First-principles data

Q: What does TASK on r2SCAN geometries give for Sn-doped InSb (F-43m, 9.0×10²⁰ cm⁻³, 6.25% of In sites substituted) (periodic array of neutral dopants, at the undoped r2SCAN+rVV10 lattice, no spin-orbit coupling) (remark: not checked against measurements)?
A: The doping-induced valence band edge shift (aligned at the host cores) is -0.062 eV, the fraction of spectral weight preserved at the valence band edge is 99 %, the Sn contribution to the valence band maximum is 1.0 %, the doping-induced conduction band edge shift (aligned at the host cores) is -0.203 eV, the band-unfolding weight of the CBM state is 94 % and the Sn contribution to the conduction band minimum is 5.2 %.

Task: estimate the r²SCAN result for MgZnO₂ (Pmc2₁) with 12.5% W substitution for Mg (2.6×10²¹ cm⁻³) (ordered alloy, periodic array of neutral dopants, at the undoped r2SCAN lattice, no spin-orbit coupling) (remark: not checked against measurements; the host is distorted throughout the cell).
Answer: doping-induced valence band edge shift (aligned at the host cores) -0.072 eV, fraction of spectral weight preserved at the valence band edge 59 %, W contribution to the valence band maximum 0.3 % and VBM spin splitting (minority − majority) 0.022 eV

Q: What does HSE06 on r2SCAN geometries give for gallium-doped cubic ZnS (space group F-43m), 6.25% Zn-site substitution, 1.6×10²¹ cm⁻³ (periodic array of neutral dopants, at the undoped r2SCAN lattice, no spin-orbit coupling) (remark: not checked against measurements)?
A: The doping-induced valence band edge shift (aligned at the host cores) is -0.025 eV, the fraction of spectral weight preserved at the valence band edge is 99 %, the Ga contribution to the valence band maximum is 0.5 % and the VBM spin splitting (minority − majority) is 0.036 eV.

Task: estimate the LAK on r2SCAN geometries result for β-Ga2O3 (C2/m) with As on 8.33% of the Ga sites (3.2×10²¹ cm⁻³) (periodic array of neutral dopants, site beside 6 O, at the undoped r2SCAN lattice, site symmetry m, no spin-orbit coupling) (remark: not checked against measurements).
Answer: doping-induced valence band edge shift (aligned at the host cores) -0.100 eV, fraction of spectral weight preserved at the valence band edge 92 % and As contribution to the valence band maximum 0.1 %

Q: What does HSE06 on r2SCAN geometries give for GaP (F-43m) at 6.25% S occupancy of the P site (1.5×10²¹ S atoms per cm³) (periodic array of neutral dopants, at the undoped r2SCAN lattice, no spin-orbit coupling) (remark: not checked against measurements)?
A: The doping-induced valence band edge shift (aligned at the host cores) is -0.134 eV, the fraction of spectral weight preserved at the valence band edge is 96 %, the S contribution to the valence band maximum is 2.5 %, the doping-induced conduction band edge shift (aligned at the host cores) is -0.152 eV, the band-unfolding weight of the CBM state is 80 % and the S contribution to the conduction band minimum is 6.2 %.

Task: estimate the HSE06 on r2SCAN geometries result for InAlP2 (P-4m2) with Te on 6.25% of the P sites (1.4×10²¹ cm⁻³) (ordered alloy, periodic array of neutral dopants, at the undoped r2SCAN lattice, no spin-orbit coupling) (remark: not checked against measurements).
Answer: doping-induced valence band edge shift (aligned at the host cores) -0.065 eV, fraction of spectral weight preserved at the valence band edge 99 %, Te contribution to the valence band maximum 7.2 %, doping-induced conduction band edge shift (aligned at the host cores) -0.180 eV, band-unfolding weight of the CBM state 89 % and Te contribution to the conduction band minimum 2.5 %

Task: estimate the TASK on r2SCAN geometries result for Si₃Ge:Sn (P-4m2, [Sn] = 1.9×10²⁰ cm⁻³, 0.521% of Si sites) (ordered alloy, periodic array of neutral dopants, site beside 2 Si and 2 Ge, at the undoped r2SCAN lattice, site symmetry mm2, no spin-orbit coupling) (remark: not checked against measurements; another form is close in energy, and other methods may prefer it).
Answer: doping-induced valence band edge shift (aligned at the host cores) 0.009 eV, fraction of spectral weight preserved at the valence band edge 99 %, Sn contribution to the valence band maximum 1.0 %, doping-induced conduction band edge shift (aligned at the host cores) 0.000 eV, band-unfolding weight of the CBM state 100 % and Sn contribution to the conduction band minimum 0.4 %

Task: estimate the r²SCAN result for ZnTe (F-43m) at 6.25% Br occupancy of the Te site (1.1×10²¹ Br atoms per cm³) (periodic array of neutral dopants, at the undoped r2SCAN+rVV10 lattice, no spin-orbit coupling) (remark: not checked against measurements).
Answer: doping-induced valence band edge shift (aligned at the host cores) -0.132 eV, fraction of spectral weight preserved at the valence band edge 93 %, Br contribution to the valence band maximum 1.2 %, doping-induced conduction band edge shift (aligned at the host cores) -0.294 eV, band-unfolding weight of the CBM state 89 % and Br contribution to the conduction band minimum 3.4 %

Q: What does TASK on r2SCAN geometries give for crystalline germanium (Fd-3m) doped to 1.4×10²¹ cm⁻³ with substitutional magnesium (3.12 atomic percent) (periodic array of neutral dopants, at the undoped r2SCAN lattice, no spin-orbit coupling, conduction band edge taken at L) (remark: not checked against measurements)?
A: The doping-induced valence band edge shift (aligned at the host cores) is 0.352 eV, the fraction of spectral weight preserved at the valence band edge is 83 %, the Mg contribution to the valence band maximum is 1.6 %, the doping-induced conduction band edge shift (aligned at the host cores) is 0.154 eV, the band-unfolding weight of the CBM state is 82 % and the Mg contribution to the conduction band minimum is 0.2 %.

Q: What does r²SCAN give for the P63mc phase of ZnO incorporating 1.2×10²¹ Pb atoms per cm³ in place of 2.78% of its Zn atoms (periodic array of neutral dopants, at the undoped r2SCAN lattice, no spin-orbit coupling) (remark: not checked against measurements)?
A: The doping-induced valence band edge shift (aligned at the host cores) is 0.014 eV, the fraction of spectral weight preserved at the valence band edge is 93 % and the Pb contribution to the valence band maximum is 0.1 %.

Task: estimate the TASK on r2SCAN geometries result for the P63mc phase of ZnO incorporating 2.6×10²¹ Tl atoms per cm³ in place of 6.25% of its Zn atoms (periodic array of neutral dopants, at the undoped r2SCAN lattice, no spin-orbit coupling) (remark: not checked against measurements; its carriers are neither clearly free nor bound).
Answer: doping-induced valence band edge shift (aligned at the host cores) 0.026 eV, fraction of spectral weight preserved at the valence band edge 88 %, Tl contribution to the valence band maximum 0.4 % and VBM spin splitting (minority − majority) 0.026 eV

Q: What does r²SCAN give for In-doped CdTe (F-43m, 9.0×10²⁰ cm⁻³, 6.25% of Cd sites substituted) (periodic array of neutral dopants, at the undoped r2SCAN+rVV10 lattice, no spin-orbit coupling) (remark: not checked against measurements; its carriers are neither clearly free nor bound)?
A: The doping-induced valence band edge shift (aligned at the host cores) is -0.030 eV, the fraction of spectral weight preserved at the valence band edge is 99 %, the In contribution to the valence band maximum is 0.4 %, the VBM spin splitting (minority − majority) is 0.017 eV, the doping-induced conduction band edge shift (aligned at the host cores) is -0.207 eV and the band-unfolding weight of the CBM state is 85 %.